First-principles data

| compound | symmetry | case | functional | remark | result |
|---|---|---|---|---|---|
| CaGe | Cmcm | - | PBEsol | - | electronic density of states near the Fermi level (within about 0.2 eV) 0.438 states/eV per atom; average vF 4.242 10⁵ m/s |
| Si7C4Ge3 | R3m | at 0.5 gigapascals | GFN1-xTB (tight binding) | - | electronic density of states near the Fermi level (within about 0.4 eV) 0.263 states/eV per atom |
| WTiO4 | Pmmm | +1.5% biaxial strain parallel to (100) | vdW-DF2 | - | calculated band gap 0.0 eV |
| Zn2PBr | R3m | +2% biaxial strain parallel to (0001) | LDA | - | elastic strain energy 7.563 meV atom⁻¹; average in-plane stress (σxx + σyy)/2 (tensile > 0) 2.839 GPa |
| CaMgNH | C2 | - | PBE | - | cell volume per atom 13 Å³/atom |
| TaAsCl | - | sheet, +3.2% uniaxial strain along a shortest lattice vector, other dimensions held | PBEsol | - | frequency of the lowest Γ-point optical mode (negative values denote imaginary frequencies) 88.44 cm-1 |
| LuTaO4 | Cmmm | - | PBEsol | - | calculated direct band gap 2.666 eV |
| Ga3AlN4 | P3m1 | biaxially strained by +3% in the (0001) plane, cell otherwise fixed | GFN1-xTB (tight binding) | without LO-TO splitting | highest-frequency Γ mode without LO–TO splitting 494 cm-1 |